Calculated properties

Crystal & System & Functional & Remark & Result \\
\hline
OH-terminated α-cristobalite SiO₂(101) bearing 4.9 single Si–OH groups per square nanometer & C atom (in C7H17HfN2O2; bonded to H and 2 O) of the adsorbed product of the step O-Hf(NEtMe)3* + HCOOH → O-Hf(NEtMe)2(O2CH)* + HNEtMe (earlier: Hf(NEtMe)4 binds at O-H and loses NEtMe as HNEtMe), adsorbed at a surface density of 0.61 × 10¹⁴ per cm² & HSE06 ΔSCF on r2SCAN+rVV10 geometries & not checked against measurements; the product may have lower forms; less sure, as electrons probably drifted into a level that the hole pulls down & shift in carbon 1s binding energy from that of carbon bonded to H and 2 O in HCOOH vapour -1.02 eV \\
monoclinic HfO₂(001) after amination, with bridge-bonded NH₂ at 3.8 nm⁻² and bridge-bonded OH at 3.8 nm⁻² & C atom (bonded to H and 2 C; one of 5 alike) of intact adsorbed aniline, adsorbed at a surface density of 0.95 × 10¹⁴ per cm² & r2SCAN ΔSCF on r2SCAN+rVV10 geometries & not checked against measurements; the surface is metastable, as it has a lower form & C 1s BE shift vs. C bound to H and 2 C in aniline vapor, averaged over 5 such atoms -0.47 eV; initial-state part of the C 1s shift (relative to C bonded to H and 2 C in gaseous aniline, a mean over 5 such atoms) 0.59 eV; final-state (screening) part of the C 1s shift (relative to C bonded to H and 2 C in gaseous aniline, a mean over 5 such atoms) -1.06 eV \\
H-covered Si(100)-p(2×1) with all dimers doubly occupied (one H per dimer Si) & C atom (in C6H18N3Ti; bonded to 3 H and N; one of 6 alike) of the adsorbed product of the step Si-H* + Ti(NMe2)4 → Si-Ti(NMe2)3* + HNMe2, adsorbed at a surface density of 0.85 × 10¹⁴ per cm² & HSE06 ΔSCF on r2SCAN+rVV10 geometries & not checked against measurements; the product may have lower forms & C 1s binding energy shift with respect to C bonded to 3 H and N in gaseous tetrakis(dimethylamido)titanium, average of 8 such atoms 0.08 eV \\
pristine Mo(110) & C atom (in C4H12N2Ti; bonded to 3 H and N; C-N 1.44 Å) of the adsorbed product of the step Ti(NMe2)3* → Ti(NMe2)2* + NMe2* (earlier: Ti(NMe2)4 dissociates at its bond to NMe2), adsorbed at a surface density of 0.89 × 10¹⁴ per cm² & r2SCAN ΔSCF on r2SCAN+rVV10 geometries & not checked against measurements; the product may have lower forms; the hole is probably overscreened in this small cell & core-level C 1s binding-energy shift (relative to C bonded to 3 H and N in gaseous Ti(NMe2)4, a mean over 8 such atoms, after adding the adsorbate-free surface's work function) -0.54 eV; final-state (screening) part of the C 1s shift (relative to C bonded to 3 H and N in gaseous Ti(NMe2)4, a mean over 8 such atoms, after adding the adsorbate-free surface's work function) -1.94 eV \\
hydroxylated (001) face of anatase-phase TiO₂ bearing 4.7 terminal OH groups per square nanometer & C atom (bonded to H and 2 N) of intact adsorbed imidazole, adsorbed at a surface density of 0.78 × 10¹⁴ per cm² & HSE06 ΔSCF on r2SCAN+rVV10 geometries & not checked against measurements; the real surface's full reconstruction is left out & core-level C 1s binding-energy shift (relative to C bonded to H and 2 N in gaseous imidazole) 0.36 eV \\
bare wurtzite ZnO(10-10) & C atom (in C2H6In; bonded to 3 H and In; one of 2 alike) of the adsorbed product of the step InMe3 → InMe2* + Me*, coverage 0.75 per nm² & r2SCAN ΔSCF on r2SCAN+rVV10 geometries & not checked against measurements; the product may have lower forms & E_B(C 1s) − E_B(C 1s, C bonded to 3 H and In in gas-phase InMe3) -0.31 eV; initial-state C 1s chemical shift relative to C bonded to 3 H and In in gaseous trimethylindium (InMe3) 0.98 eV; screening part of the carbon 1s chemical shift, ref. C bound to 3 H and In in gaseous TMIn -1.29 eV \\
pristine Ru(0001) & C atom (in C2H6N; bonded to 3 H and N; one of 2 alike) of the adsorbed product of the step Ti(NMe2)4 → Ti(NMe2)3* + NMe2*, adsorbed at a surface density of 0.99 × 10¹⁴ per cm² & RPBE ΔSCF on r2SCAN+rVV10 geometries & not checked against measurements; the product may have lower forms & core-level C 1s binding-energy shift (relative to C bonded to 3 H and N in gaseous Ti(NMe2)4, a mean over 8 such atoms, after adding the adsorbate-free surface's work function) -0.67 eV \\
pristine Ta(110) & C atom (bonded to H and 2 C, and to Ta of the surface; one of 2 alike) of intact adsorbed HfCp(NMe2)3, adsorbed at a surface density of 0.81 × 10¹⁴ per cm² & r2SCAN ΔSCF on r2SCAN+rVV10 geometries & not checked against measurements; partly dissociated, with a bond stretched by over 18% & core-level C 1s binding-energy shift (relative to C bonded to H, 2 C and Hf in gaseous HfCp(NMe2)3, after adding the adsorbate-free surface's work function) -0.40 eV; initial-state part of the C 1s shift (relative to C bonded to H, 2 C and Hf in gaseous HfCp(NMe2)3, after adding the adsorbate-free surface's work function) 2.29 eV; final-state (screening) part of the C 1s shift (relative to C bonded to H, 2 C and Hf in gaseous HfCp(NMe2)3, after adding the adsorbate-free surface's work function) -2.69 eV \\
bare monoclinic ZrO2(-111) & C atom (in C12H10Co2O6; bonded to O, C and 2 Co) of reacted dicobalt hexacarbonyl tert-butylacetylene (rearranged), coverage 0.75 per nm² & r2SCAN ΔSCF on r2SCAN+rVV10 geometries & not checked against measurements; other products may be lower; less sure, as electrons probably drifted into a level that the hole pulls down & core-level C 1s binding-energy shift (relative to C bonded to O and Co in gaseous CCTBA, a mean over 6 such atoms) -1.56 eV; final-state (screening) part of the C 1s shift (relative to C bonded to O and Co in gaseous CCTBA, a mean over 6 such atoms) -1.72 eV \\
distorted form of the adsorbate-free c-TaN(100) surface & C atom (bonded to 2 H, C and S) of intact adsorbed BuSH, adsorbed at a surface density of 0.65 × 10¹⁴ per cm² & PBEsol ΔSCF on r2SCAN+rVV10 geometries & not checked against measurements; the thin slab distorts; the surface is metastable, as it has a lower form; the slab is probably too thin, so it may be 0.4 eV off & core-level C 1s binding-energy shift (relative to C bonded to 2 H, C and S in gaseous BuSH, after adding the adsorbate-free surface's work function) -1.74 eV \\
pristine (0001) facet of β-phase Si₃N₄ & C atom (bonded to H and 2 C, and to N of the surface) of intact adsorbed RuCp2, adsorbed at a surface density of 0.67 × 10¹⁴ per cm² & PBEsol ΔSCF on r2SCAN+rVV10 geometries & not checked against measurements; the surface is metastable, as it has a lower form; partly dissociated, with a bond stretched by over 18% & core-level C 1s binding-energy shift (relative to C bonded to H, 2 C and Ru in gaseous RuCp2) 1.20 eV \\
pristine Pd(111) & C atom (in CH3; bonded to 3 H, and to Pd of the surface; one of 2 alike) of reacted GaMe3 (split into CH3Ga (on Pd) and 2 × CH3 (on Pd)), adsorbed at a surface density of 0.95 × 10¹⁴ per cm² & r2SCAN ΔSCF on r2SCAN+rVV10 geometries & not checked against measurements; other products may be lower & ΔBE(C 1s) vs. C bonded to 3 H and Ga in GaMe3(g) (adsorbate-free surface work function added) -1.44 eV; initial-state part of the C 1s shift (relative to C bonded to 3 H and Ga in gaseous GaMe3, after adding the adsorbate-free surface's work function) 1.71 eV; final-state (screening) part of the C 1s shift (relative to C bonded to 3 H and Ga in gaseous GaMe3, after adding the adsorbate-free surface's work function) -3.15 eV \\
amorphous Al₂O₃ surface at a coverage of 7.2 F atoms per nm² & C atom (bonded to 3 H and Si; C-Si 1.87 Å) of intact adsorbed SiMe2(NMe2)2, adsorbed at a surface density of 0.90 × 10¹⁴ per cm² & HSE06 ΔSCF on r2SCAN+rVV10 geometries & not checked against measurements; one small patch, and a learned potential made the glass; the surface is metastable, as it has a lower form & C 1s photoemission peak shift on the binding-energy scale, taking C coordinated to 3 H and one Si in vapor-phase SiMe2(NMe2)2 as zero 2.19 eV \\
bare GaN(10-10) & C atom (bonded to H and 2 C, and to Ga of the surface) of intact adsorbed hexafluoroacetylacetone (enol), coverage 1.01 per nm² & r2SCAN ΔSCF on r2SCAN+rVV10 geometries & not checked against measurements; at best metastable, as a reacted form is lower & C 1s core-level shift relative to C bonded to H and 2 C in gas-phase Hhfac -2.16 eV; initial-state part of the C 1s shift (relative to C bonded to H and 2 C in gaseous Hhfac) -0.33 eV; final-state (screening) part of the C 1s shift (relative to C bonded to H and 2 C in gaseous Hhfac) -1.83 eV \\
Ge(100)-(2×1), with one H on each dimer atom & C atom (in C8H24N4Ta; bonded to 3 H and N; one of 8 alike) of the adsorbed product of the step Ge-H* + Ta(NMe2)5 → Ge-Ta(NMe2)4* + HNMe2, coverage 0.78 per nm² & HSE06 ΔSCF on r2SCAN+rVV10 geometries & not checked against measurements; the product may have lower forms & C 1s BE shift, ref. C bonded to 3 H and N in gaseous Ta(NMe2)5 0.22 eV \\
clean Si₀.₅Ge₀.₅(100)-p(2×2) with buckled dimers & C atom (bonded to 3 H and Si; one of 2 alike) of intact adsorbed SiMe2(NMe2)2, adsorbed at a surface density of 0.82 × 10¹⁴ per cm² & HSE06 ΔSCF on r2SCAN+rVV10 geometries & not checked against measurements; one random arrangement of the alloy; at best metastable, as a reacted form is lower & C 1s photoemission peak shift on the binding-energy scale, taking C coordinated to 3 H and one Si in vapor-phase SiMe2(NMe2)2 as zero -0.13 eV \\